Within r2SCAN+rVV10, Pd4AlGa3 (space group Im-3m, #229) (remark: doubtful) is found to have a ΔH_mix relative to PdAl (Pm-3m) and PdGa (Pm-3m) of 7.166 meV/atom.